compound  symmetry  system  theory  remark  result
a-InZnO (In:Zn = 1:3)  -  Zn atom (bonded to 4 O and 1 H; to 4 O without the defect; 1.72 Å from the defect) at interstitial H (charge -1; as H on metal; nearest metals Zn at 1.7 Å, Zn at 1.7 Å, In at 2.6 Å, Zn at 2.8 Å and Zn at 3.0 Å)  DFT (r2SCAN)  such values missed their lab check; a learned potential made the glass; usually not the lowest form at this charge; includes a lasting rearrangement of the glass  quadrupole coupling C_Q of ⁶⁷Zn -9.7 MHz; field-gradient asymmetry η 0.70
wurtzite AlN with hafnium substituted on 6.25% of cation sites and a compensating cation-vacancy concentration of 2.08% of cation sites  -  (0001) film at +2% biaxial strain, one quasi-random Al44Hf3N48 cell  HSE06 on r2SCAN+rVV10 geometries  this method missed its lab check  theoretical band gap (counting any defect levels) 3.8 eV
alpha-gallium sesquioxide  R3̄c, no. 167  interstitial H (Hᵢ), charge +1, no free-carrier scattering, averaged over directions  HSE06 (partly with r2SCAN force constants) + T-matrix and Boltzmann transport  the same calculation in r2SCAN missed its lab check on dopants that give free carriers; the defect's scattering is probably a little low  threshold defect concentration (lowering the lattice thermal conductivity at 300 K by 10%) 1.9e+20 cm⁻³
polar orthorhombic ZrO₂ whose cation sites are 3.12% La and 3.12% Y, with 1.56% of the O sites vacant to compensate  -  stress-free, one quasi-random Zr30LaYO63 cell  DFT (r2SCAN)  -  mean static permittivity (at fixed strain) 26.3; static permittivity along the long axis a (at fixed strain) 22.5; static permittivity along b (at fixed strain) 27.5; static permittivity along the polar axis c (at fixed strain) 29.0
first intermediate in the aqueous cleavage of the B-O bond of BF2-OSi(OH)3 (a cluster model of borosilicate glass) by H3PO4  -  3 further explicit waters, etchant at 1 mol/L, associative path; at this point: adduct  ωB97M-V/SMD//B3LYP-D4  -  B-O Wiberg bond order (bond to the leaving group) 0.81; intrinsic atomic orbital charge on the central B 1.00 e; intrinsic atomic orbital charge on the leaving O -0.92 e
gas-phase dissociative electron attachment e⁻ + Ga(dmae) → Ga⁻ + dmae  -  dmae: 2-dimethylaminoethoxo  ωB97M-V//ωB97X-D3(BJ)  not checked against measurements; an atom's spin-orbit lowering may be too small  thermochemical threshold energy at 0 K 4.21 eV
scandium trialuminide (Al₃Sc)  Pm3̄m, no. 221  free-standing (100) slab, 1.02 nm thick,, 5 atomic layers, both faces Al-terminated, with 6 N atoms/nm² adsorbed in an ordered layer on the top face  DFT (r2SCAN)  not checked against measurements  adsorption energy per N atom (against ½ N2, negative if bound, without zero-point energy) -1.20 eV
Bi single atom + V_S(top) in free-standing 1H-TaS₂ monolayer  -  where it lands from below  rev-vdW-DF2  -  Bader charge of Bi 0.69 e; Hirshfeld moment of Bi 0.00 μB; net spin moment 0 μB; shortest Bi-S distance 2.62 Å; shortest Bi-Ta distance 3.06 Å
Cu (111), bare  -  reaction Hf(NEtMe)4 → C12H31HfN4* + H* (by C-H scission; Hf(NEtMe)4 = tetrakis(ethylmethylamido)hafnium) at a full inhibitor layer of butanethiol (bound by BuSH → C4H9S* + ½ H2; 6.1 per nm²), less one molecule per cell,, 1.48 nm² cell, gas at 10 Pa  transition-state theory on rev-vdW-DF2//r2SCAN+rVV10  not checked against measurements; a surface atom is drawn up, over an unknown barrier; an unconfirmed saddle; assumes that the H is carried off; with estimated vibrations  log10 of the net rate per site in s⁻¹, ignoring competing reactions (150 °C) -25.3; log10 of the net rate per site in s⁻¹, ignoring competing reactions (250 °C) -21.3; log10 of the net rate per site in s⁻¹, ignoring competing reactions (350 °C) -18.5
C16 copper dialuminide  -  Pt atom occupying a Cu lattice site (PtCu)  DFT (PBEsol)  not checked against measurements  relaxation volume 5.3 Å³; slope of the formation energy with tensile biaxial strain in the (001) plane -32 meV/%; slope of the formation energy with tensile strain under uniaxial stress along [100] -11 meV/%
amorphous SiO2 with 2.1 OSiMe3 and 2.1 OH per nm²  -  band of the antisymmetric deformation of CH3 bonded to Si (18 modes per cell), 1.5 nm² cell  rev-vdW-DF2  such values missed their lab check in r2SCAN+rVV10; one small patch, and a learned potential made the glass  harmonic wavenumber (intensity-weighted mean) 1408 cm-1
unsaturated bond on a Ga atom bonded to three N atoms, close to the interface of Si₃N₄ on the polar faces of GaN  -  0.6 Å into the GaN from interface 1, the Ga face, (0001), of GaN against Si3N4  TASK  one site in one model; shallow levels aren't counted  stable charge with the Fermi level at the VBM of GaN 1 e; stable charge with the Fermi level at the CBM of GaN -1 e
aqueous-phase breaking of the Si-H bond of Si(OH)₂F-H by the F⁻ ion  -  3 further explicit waters, etchant at 1 mol/L, an alternative to the lowest path found, associative path  ωB97M-V/C-PCM//B3LYP-D4  this method missed its lab check  Gibbs energy barrier at 25 °C (largest rise from the reactants or any minimum reached first) 85.0 kJ/mol
HfO₂:Sr (Pca2₁, 3.12% cation-site substitution, 1.56% of O sites vacant for charge balance)  -  (111) film at +2% biaxial strain, one quasi-random Hf31SrO63 cell, lowest unconstrained path found for polarization reversal in 32 formula units  DFT (PBEsol)  not checked against measurements; the path passes a structure below both polar states  switching barrier 27.2 meV per formula unit
Ru (0001), bare  -  reaction Hf(MeCp)2Me(OMe) → Hf(MeCp)2(OMe)* + Me* (Hf(MeCp)2Me(OMe) = methoxo(methyl)bis(methylcyclopentadienyl)hafnium) at a full inhibitor layer of butanal (bound by butanal → C4H7O* + ½ H2; 3.8 per nm²), 1.57 nm² cell, gas at 10 Pa  transition-state theory on rev-vdW-DF2//r2SCAN+rVV10  not checked against measurements; a product has no bond to the surface, and might desorb; the product can fall back, so it assumes a further step that takes 1 s; with estimated vibrations  log10 of the net rate per site in s⁻¹, ignoring competing reactions (150 °C) -18.2; log10 of the net rate per site in s⁻¹, ignoring competing reactions (250 °C) -18.1; log10 of the net rate per site in s⁻¹, ignoring competing reactions (350 °C) -18.0
bixbyite yttrium sesquioxide  -  interstitial K (Kᵢ), with the pure elements as reservoirs  hybrid DFT (HSE06)  a lower state may be missing; not checked against measurements  formation energy with Fermi level in mid gap 2.66 eV; most stable charge with Fermi level in mid gap 1 e; formation energy with Fermi level at valence band top (charge +1) -0.17 eV; formation energy with Fermi level at valence band top (charge 0) 4.61 eV
amorphous multicomponent oxide with In, Ga and Zn cations in a mole ratio of 4:1:1  -  O atom (bonded to 3 In and 1 Zn; 3.40 Å from the defect) at an O vacancy (charge 0; the missing O was bonded to 3 In and 1 Zn; nearest metals In at 1.7 Å, In at 2.1 Å, Zn at 2.3 Å, In at 2.4 Å and Zn at 3.3 Å)  DFT (r2SCAN)  such values missed their lab check; a learned potential made the glass; it may ionize in a larger cell  quadrupole coupling C_Q of ¹⁷O 1.85 MHz; field-gradient asymmetry η 0.78
CCHCHCHCC adsorbed on Mo(321)  -  -  r2SCAN+rVV10//rev-vdW-DF2  the same calculation in rev-vdW-DF2 missed its lab check  formation energy (against CH4(g) and H2(g)) 5.07 eV
bare TiSi₂(001) in the C54 phase  -  reaction MoO2Cl2 → MoOCl* + O* + Cl* (in which further bonds part too), 1.57 nm² cell, gas at 10 Pa  transition-state theory on rev-vdW-DF2//r2SCAN+rVV10  this method missed its lab check on sticking probabilities; a lower path may exist; other bonds change too; the slab has a lower form; with estimated vibrations  log10 of the net rate per site in s⁻¹, ignoring competing reactions (150 °C) 4.3; log10 of the net rate per site in s⁻¹, ignoring competing reactions (250 °C) 4.2; log10 of the net rate per site in s⁻¹, ignoring competing reactions (350 °C) 4.1; log10 of the net rate per site in s⁻¹, ignoring competing reactions (450 °C) 3.9
intermediate in the aqueous cleavage of the Si-O bond of Si(C(CH3)3)(OH)2-OSiH3 (a cluster model of a low-k film or a silane's monolayer) by F⁻  -  3 further explicit waters, etchant at 1 mol/L, associative path; at this point: adduct  ωB97M-V/SMD//B3LYP-D4  -  Si-O Wiberg bond order (bond to the leaving group) 0.53; intrinsic atomic orbital charge on the central Si 1.77 e; intrinsic atomic orbital charge on the leaving O -1.01 e; Si-F Wiberg bond order (new bond) 0.45
amorphous multicomponent oxide with In, Ga and Zn cations in a mole ratio of 2:2:1  -  O atom (of a hydroxyl; neighbours Ga at 1.83 Å (which has 4 O), In at 2.16 Å (6 O); H at 1.004 Å; 1.0 Å from the defect) at interstitial H (charge +1; as a hydroxyl; nearest metals Ga at 2.3 Å, Ga at 2.5 Å, Ga at 2.6 Å, In at 2.7 Å and In at 3.5 Å)  DFT (r2SCAN)  such values missed their lab check; a learned potential made the glass; includes a lasting rearrangement of the glass  quadrupole coupling C_Q of ¹⁷O 5.46 MHz; field-gradient asymmetry η 0.61
CH₃OH/Al₃Ta(110) (Al-terminated)  -  -  rev-vdW-DF2  this method missed its lab check on binding energies  harmonic free energy of adsorption at 10 Pa (200 °C) 0.44 eV; harmonic free energy of adsorption at 10 Pa (300 °C) 0.68 eV; harmonic free energy of adsorption at 10 Pa (400 °C) 0.91 eV
[Sn(C₃H₂O₄)(OH)₂(H₂O)₂] (solvent: water)  -  octahedral, singlet, ligand bound by 2 carboxyl O; ligand, in any protonation state: malonate  ωB97M-V/SMD//B3LYP-D4 with no outer waters  -  intrinsic atomic orbital charge on Sn 1.99 e; intrinsic atomic orbital charge on the malonate ligand -1.32 e; mean intrinsic atomic orbital charge per hydroxide ligand -0.54 e; mean intrinsic atomic orbital charge per water ligand 0.21 e; intrinsic atomic orbital charge on the most positive H 0.452 e
the gas-phase reaction GeBr4 + H2O → GeBr3(OH) + HBr  -  -  transition-state theory on CCSD(T)//PBE0-D3(BJ)  not checked against measurements; the barrier from the reactants' complex may be much higher  log10 of the rate per molecule in s⁻¹ under 100 Pa of the co-reactant (200 °C) -8.6; log10 of the rate per molecule in s⁻¹ under 100 Pa of the co-reactant (300 °C) -6.6; log10 of the rate per molecule in s⁻¹ under 100 Pa of the co-reactant (400 °C) -5.1